monoclinic Mo2Re2S5Te2Se (Pm, monoclinic) was studied in r²SCAN+rVV10+SOC (remark: doubtful: it includes the strain energy of another functional's geometry), where its alloy formation enthalpy from the Pm parent compounds Mo2Re2S5Te3 and Mo2Re2S5Se3 equals -6.490 meV atom⁻¹.